aluminum fluoride (AlF3), recoil event initiated on the fluorine sublattice, α-AlF3 structure, bonded to 2 Al, 176-atom cell at 0 K, kicked along [0.86 0.14 -1 0.32], 29° from pointing at a bonded neighbour, on a line that passes 0.9 Å from the Al atom 1.6 Å ahead, one trajectory after a recoil of 29.7 eV by PBEsol on r2SCAN geometries (remark: not checked against measurements) → excess energy of the relaxed damaged cell over the undamaged cell 5.23 eV
InGaAs2, recoil event initiated on the arsenic sublattice, CuAu-ordered zinc blende structure, bonded to 2 Ga and 2 In, 144-atom cell at 0 K, kicked along [-1 0.89 0.53], 12° from pointing at a bonded neighbour, on a line that passes 0.5 Å from the Ga atom 2.4 Å ahead, one trajectory after a recoil of 10.9 eV by HSE06 on r2SCAN geometries (remark: not checked against measurements) → excess energy of the relaxed damaged cell over the undamaged cell 4.89 eV